Computed values

According to DLPNO-CCSD(T)/CBS//B3LYP-D4 plus ωB97M-V/SMD solvation, the aqueous cleavage of the Si-Si bond of SiH(SiH3)2-SiH3 (a cluster model of silicon) by HF (no further explicit waters, etchant at 1 mol/L, direct path with no adduct) (remark: this method missed its lab check; the change with temperature is unreliable) has a log₁₀(k_TST/s⁻¹) per bond (80 °C, [etchant] = 1 M) of -18.0.

According to PBEsol ΔSCF on r²SCAN+rVV10 geometries, a surface Co atom (bonded to H and 9 Co, and to C of the adsorbate; 0.1 Å above the adsorbate-free surface's top heavy atom) beside intact adsorbed AlEt3 on clean Co(0001) (coverage 1.19 per nm²) (remark: its lab check passed, but had no case like this; partly dissociated, with a bond stretched by over 18%; at best metastable, as a reacted form is lower; about the mean of a spin-split line) has a cobalt 2p3/2 core-electron binding energy shift (ΔCEBE) from the same level in the substrate of -0.16 eV.

At the PBEsol ΔSCF on r²SCAN+rVV10 geometries level, an N atom (bonded to 2 C and Ta; N-C 1.45 to 1.46 Å, N-Ta 1.98 Å) of intact adsorbed Ta(NMe2)5 on Si(100)-2×1 surface saturated with H–Si–Si–OH dimers, all oriented the same way within a row (coverage 0.85 per nm²) (remark: not checked against measurements; the surface is metastable, as it has a lower form) shows a N 1s core-level shift vs. N bonded to 2 C and Ta in gas-phase Ta(NMe2)5, averaged over 5 such atoms of -0.25 eV.

According to r²SCAN on HSE06 geometries, a defect pair of a Ta-for-Sn substitution and a Ga-for-Sn substitution in rutile tin dioxide (charge +1, spin 1/2, about Cs symmetry, nucleus: O with 1 Ga at 2.16 Å and 2 Sn at 2.19 to 2.21 Å, with the most spin) (remark: in a test radical the isotropic part was over 25% off the all-electron value) has an a_iso(¹⁷O) of -84.9 MHz and a uniaxial hyperfine constant b of the oxygen-17 nucleus (A∥ = a + 2b) of -106 MHz.

At the transition-state theory on r²SCAN+rVV10 level, a single W adatom on a coherently strained Pd bilayer on a substrate of Ru(0001) (remark: not checked against measurements; the added element's arrangement is assumed; the prefactor is assumed, and may be tenfold off) shows a single-path hopping rate in the most favourable direction at 25 °C of 3.4e+10 s⁻¹ and a single-path hopping rate in the most favourable direction at 100 °C of 1.2e+11 s⁻¹.

At the r²SCAN+rVV10 level, the band of the antisymmetric Si-N stretch of NH bonded to two Si (one mode per cell) at the reacting site after the step N-H* + MoCl5 → N-MoCl4* + HCl on β-Si₃N₄(0001) (NH₂: 6.0 nm⁻², NH: 6.0 nm⁻²) (1.5 nm² cell) (remark: other bonds also changed, which the equation doesn't show; the product may have lower forms) shows a mean internuclear distance r of the bonds taking part in the stretch of 1.709 Å and an axial component of the bond's Cartesian interatomic force constant of 20.5 eV/Å².

At the r²SCAN+rVV10 level, the reaction In-O-H* + TiCl4 → In-O-TiCl3* + HCl (next cycle's ligand exchange; following O-H* + InMe3 → O-InMe2* + CH4 and then O-InMe2* + H2O → O-InMe(OH)* + CH4 and then O-InMe(OH)* + H2O → O-In(OH)2* + CH4; the grafted In is bonded to one O and one OH of the surface) on α-cristobalite SiO2(101) with 4.9 single silanols per nm² (1.63 nm² cell) (remark: other bonds change too; the starting surface has a lower form) shows a saddle-point distance R(H···Cl) of the bond formed in the reaction of 1.62 Å, a saddle-point distance R(Ti···O) of the bond formed in the reaction of 1.83 Å, a TS bond length of the scissile O-H bond of 1.15 Å, a TS bond length of the scissile Ti-Cl bond of 3.15 Å and a lower bound on the imaginary frequency of the transition state of 200 1/cm.

According to RPBE//rev-vdW-DF2, the reaction 1/2 [Cu(iPr-amd)]2(g) + 1/2 [Al(N(CH3)2)3]2(g) + 1/2 H2(g) → Cu(s) + Al(N(CH3)2)2(iPr-amd)(g) + HN(CH3)2(g) (iPr-amd: N,N'-diisopropylacetamidinate) (remark: this method missed its lab check, putting depositions too far uphill) has an electronic energy change of the reaction, ΔE of -1.21 eV, a ΔG at 200 °C with each gas at 1 bar of -1.85 eV, a ΔG at 300 °C with each gas at 1 bar of -1.99 eV and a ΔG at 400 °C with each gas at 1 bar of -2.13 eV.

At the r²SCAN level, Li in an interstitial site at the intrinsic (111) stacking fault in zinc sulfide (ZnS) (space group F-43m, #216) (charge +1) (remark: not checked against measurements) shows a minimum segregation energy over sites in the planar fault, for the side of the polar fault on which the defect has the lower energy, negative if bound to the fault of 0.046 eV and a dopant segregation energy at the most favorable site near the fault, taken from the side of the polar fault with the lower dopant energy, negative values meaning segregation is favored of 0.014 eV.

According to r²SCAN, interstitial S in ZrN (space group Fm-3m) (most stable site, S takes a site of N and pushes that atom out, S next to 6 Zr, host N displaced off the lattice sites, S taken from H2S with release of H2) (remark: not checked against measurements; the lowest interstitial has a host atom off its site, which may take a high barrier to reach; in the undisturbed crystal it would dissolve less, bind to vacancies much more strongly and perhaps move faster; the small cell strains the interstitial, raising its energy) has a solution energy without ZPE correction of 5.24 eV and a ZPE-corrected solution energy of 5.18 eV.

According to rev-vdW-DF2, the conversion of Co(CH₃C(O)CC(CH₃)O)(acac)* to Co(acac)* plus CH₃C(O)CC(CH₃)O* on a CoSi₂(110) slab with a mixed Co/Si top layer (acac: acetylacetonate) (remark: the barrier may be too low, as DFT didn't follow the whole path; the barrier may be far too high, as the path may not begin at the reactant's lowest pose) has a length of the breaking Co-C bond in the transition state of 2.62 Å, an imaginary frequency of the transition state (magnitude, rigid slab) of 25 1/cm, a net Bader charge of the adsorbate at the transition state of -2.99 e and an E_ZPE(TS) − E_ZPE(IS) of -0.02 eV.

At the r²SCAN+rVV10//rev-vdW-DF2 level, the reaction CH2C(CH)CH2* → CH2CCH* + CH2* on Al-terminated Ni2Al3(10-11) (remark: not checked against measurements) shows a ΔE_rxn (species adsorbed separately) of -0.09 eV.

At the LAK on r²SCAN geometries level, an O atom (bonded to 2 In and 2 Ga; 3.44 Å from the defect) at an O vacancy (charge 0; the missing O was bonded to 2 In and 2 Ga; nearest metals In at 1.7 Å, Ga at 1.7 Å, In at 2.1 Å, Ga at 2.9 Å and Ga at 3.6 Å) in In-Ga-O in the amorphous phase (In:Ga at. ratio 2:1) (remark: such values missed their lab check; a learned potential made the glass; includes a lasting rearrangement of the glass) shows a ¹⁷O quadrupole coupling constant (C_Q) of -3.28 MHz.

According to r²SCAN-D4//ωB97X-D3(BJ), the gas-phase insertion VOCl3 + SiF2 → VO(SiClF2)Cl2 (remark: the same calculation in ωB97M-V missed its lab check on activation energies) has an enthalpic barrier at 298 K from infinitely separated reactants along the singlet reaction path of 0.6 kJ/mol.

According to harmonic transition-state theory on RPBE//rev-vdW-DF2, the reaction Ir(MeCp)(cod)* + O* → Ir(cyclo[C(CH2)CHCHCHCH])(cod)* + OH* on Ir(111) (cod: 1,5-cyclooctadiene) (remark: an adsorbate's ring lies on the surface, and has nearly left its metal) has a log10 of the reverse reaction rate per site in s⁻¹ at unit coverages and 300 °C of -8.2.

According to r²SCAN on PBEsol geometries, randomly distributed substitutional Ge on Rh sites in rhodium (Rh) (space group Fm-3m, #225) (5.8 per 100 lattice sites) has a DOS at EF of 1.1 states/(eV atom).

At the r²SCAN with HSE06 band edges level, a Pd interstitial defect in fluorite ceria (remark: a lower state may be missing; less sure for a partly filled d or f shell; r2SCAN misplaces the host's 4f levels; the host's gap may be too narrow) shows a transition level ε(+/2+) measured from the VBM of 2.13 eV and a transition level ε(+/2+) measured down from the CBM of 1.50 eV.

At the ωB97X-D3(BJ) level, the TaI₅ + SiCl₄ → TaClI₄ + SiCl₃I ligand-exchange transition state in the gas phase (singlet path) shows a breaking Ta–I bond length of 2.81 Å, a Mayer bond index of the breaking Ta···I bond of 0.72, a breaking Si–Cl bond length of 2.28 Å, a Mayer bond index of the breaking Si···Cl bond of 0.75, a forming Ta–Cl bond length of 2.58 Å and a BO_Mayer(Ta–Cl) of the forming bond of 0.54.

According to r²SCAN, an O atom (bonded to 4 In; 3.77 Å from the defect) at interstitial H (charge -1; as H on metal; nearest metals In at 1.8 Å, In at 2.2 Å, Ga at 3.0 Å, Zn at 3.6 Å and In at 3.7 Å) in amorphous mixed oxide of indium, gallium and zinc in the atomic proportions 3:2:1 (remark: not checked against measurements; a learned potential made the glass; usually not the lowest form at this charge; includes a lasting rearrangement of the glass; without the cell's charged background, about 0.2 eV higher per unit of positive charge; with the core hole its sign may differ) has an initial-state contribution to the O 1s binding energy shift from the average over O atoms in the defect-free film of -0.17 eV and a defect-induced initial-state shift in the O 1s binding energy of the same atom of 0.04 eV.

According to PBEsol, SnS-type Janus monolayer Ge₂STe having Ge–S atoms on the top face and Ge–Te atoms on the bottom face (in a form with the polar displacement along the diagonal, on its own relaxed lattice) (remark: not checked against measurements; the gap closes away from the polar form, so it's sensitive to the k-mesh) has an energy relative to the polar phase of 26.46 meV per 4-atom cell.

At the HSE06 level, O-site F in amorphous In-Ga mixed oxide ([In]:[Ga] = 1:5) (at an O site originally bonded to Ga at 1.84 Å, Ga at 1.90 Å, Ga at 1.98 Å) (remark: a learned potential made the glass; not checked against measurements; one site in one model) shows a Fermi level, counted upwards from the conduction band minimum, at which the ion takes two electrons and parts into a neutral O vacancy and a distant ion (charge +1) of 0.47 eV.

At the r²SCAN+rVV10//rev-vdW-DF2 level, the reaction Al(N(CH₃)₂)(C₂H₅)* → Al(C₂H₅)* + N(CH₃)₂* on Al-terminated D023-ZrAl₃(110) (remark: the same calculation in rev-vdW-DF2 missed its lab check) shows a forward activation barrier from the adsorbed reactant of 0.78 eV.

At the BEEF-vdW on rev-vdW-DF2 geometries level, an ordered monolayer of the phosphonic acid C8H19O3P (R-PO(OH)2 → RPO3H* + ½ H2, R = octyl) on clean Ni(111) (3.85 molecules per nm², 1 per cell) (remark: not checked against measurements; uncertain by about 0.2 μB) shows a ΔM_spin of the FM slab upon adsorption of 0.2 μB per molecule.

According to PBEsol on HSE06 geometries, Al on Si's site with added H (charge 0; 1.5 Å into the 4H-SiC from the interface at the Si face (0001) of 4H-SiC; nearest its centre are C at 0.9 Å, H at 2.0 Å and Al at 2.0 Å) in a stack of nitrided SiO2 on the polar faces of 4H-SiC (remark: atoms' shifts narrowly missed their lab check; one small model of the interface) has an initial-state Si 2p BE with the defect minus that without it, for one atom 4.7 Å from the defect center of -0.07 eV and an initial-state C 1s BE with the defect minus that without it, for one atom 4.9 Å from the defect center of 0.13 eV.

According to HSE06, an O vacancy with added NH near the interface of SiO2 on the polar faces of GaN (0.7 Å into the amorphous SiO2 from interface 1, the Ga face, (0001), of GaN against SiO2) (remark: one site in one model) has a total spin magnetic moment (q = +2) of 0.00 Bohr magnetons.

At the r²SCAN ΔSCF level, Ga on As's site next to O on As's site in zinc-blende GaAs (space group F-43m) (charge -1, atom: As with 4 Ga at 2.43 to 2.48 Å, 3.9 Å from the defect) (remark: such values missed their lab check; one k-point can split like atoms by about 0.3 eV) shows a ΔEB(As 3d) relative to the perfect crystal of -0.38 eV, an As 3d BE shift due to initial-state effects, relative to the perfect lattice of -0.36 eV and a final-state term of the As 3d CLS (referenced to the defect-free bulk) of -0.02 eV.

At the r²SCAN level, an O atom (bonded to 1 Ga and 3 Zn; 3.40 Å from the defect) at an O vacancy holding one H (charge -1; as H on metal; the missing O was bonded to 1 Ga and 3 Zn; nearest metals Ga at 1.7 Å, Zn at 1.8 Å, Zn at 2.3 Å, Zn at 2.6 Å and Zn at 3.1 Å) in Ga-Zn-O in the amorphous phase (Ga:Zn at. ratio 1:5) (remark: such values missed their lab check; a learned potential made the glass; it may ionize in a larger cell; metals trap two of the electrons, and in HSE06 such forms are almost never as stable as charge +1) shows a ¹⁷O quadrupole coupling constant (C_Q) of 2.88 MHz and an asymmetry parameter of the nuclear quadrupole interaction of 0.73.

At the HSE06 level, a defect pair of a Ta-for-Hf substitution and a Si-for-Hf substitution in monoclinic hafnium oxide (in its lowest form at each charge) (remark: its two charges lie on unlike sites or axes; not checked against measurements) shows a transition level ε(0/+) measured from the VBM of 4.68 eV, a dε(+1/0)/dP, referenced to the VBM of 26 meV/GPa and a pressure dependence of the (+1/0) level depth below EC, d(EC − ET)/dP of -26 meV/GPa.

According to PBEsol on r²SCAN+rVV10 geometries, a polar orthorhombic Hf₀.₅Zr₀.₅O₂(111) thin film (space group Pca2_1) with rhodium (111) top and bottom electrodes shorted together (6 cation planes thick, ordered alloy, fcc Rh strained to fit the film, abrupt single-domain model, polarization counted from cubic fluorite, with 1 O added for each outermost cation at its top interface) (remark: not checked against measurements) has a Δ[(φn,top + φn,bottom)/2] between polarization states (up − down) of 0.08 eV and a Eup − E_down per unit area of -0.50 J/m^2.

At the HSE06 on r²SCAN geometries level, an O atom (bonded to 4 In; 3.09 Å from the defect) at interstitial H (charge -1; as a hydroxyl; nearest metals In at 2.6 Å, In at 2.7 Å, In at 3.2 Å, In at 3.2 Å and In at 3.4 Å) in In-Zn-O in the amorphous phase (In:Zn at. ratio 1:1) (remark: such values missed their lab check; a learned potential made the glass; it may ionize in a larger cell; metals trap two of the electrons, and in HSE06 such forms are almost never as stable as charge +1) shows a ¹⁷O quadrupole coupling constant (C_Q) of 2.68 MHz.

According to LAK on r²SCAN geometries, an H atom (neighbours In at 1.71 Å (which has 4 O), Zn at 2.05 Å (4 O); nearest O at 2.31 and 2.39 Å) at an O vacancy with one H 3.3 Å away (charge -1; as H on metal; the missing O was bonded to 2 In and 2 Zn; the metals nearest to the vacant site are In at 1.6 Å, Zn at 1.8 Å, Zn at 2.0 Å, Zn at 2.3 Å and Zn at 3.6 Å) in amorphous mixed oxide of indium, gallium and zinc in the atomic proportions 5:1:6 (remark: such values missed their lab check, which had only other elements; a learned potential made the glass; it may ionize in a larger cell; metals trap two of the electrons, and in HSE06 such forms are almost never as stable as charge +1) has a C_Q (e²qQ/h) of ²H of 0.080 MHz and an asymmetry parameter of the nuclear quadrupole interaction of 0.01.

According to ωB97M-V//ωB97X-D3(BJ), the gas-phase ion-pair formation e⁻ + Ru(vtms)(CO)4 → Ru(CO)4⁻ + SiMe3(vinyl)⁺ + e⁻ (vtms: vinyltrimethylsilane) (remark: not checked against measurements) has a thermodynamic energy threshold E_thr at 0 K of 8.70 eV.